Simulation summary

crystal, symmetry, system, functional, shortest interatomic distance to Fe at the core in charge state 0 [Å], "q_Löwdin(Fe) at the dislocation core, defect charge q = 0 [e]", Hirshfeld moment on the Fe atom at the dislocation core (q = 0) [μB], separation between the most favourable binding site and the centre of the dislocation core in charge state 0 [Å], "excess Voronoi volume of its most stable site in the clean dislocation core, for charge state 0 [%]"
ZnSe, F-43m, "iron on the zinc sublattice at the Se-core 30° Shockley partial dislocation, Burgers vector 1/6⟨112⟩, line along ⟨110⟩, glide plane (111), lowest core structure found, one defect per 16.0 Å of line", r2SCAN, 2.39, 0.99, 3.48, 0.4, -2.1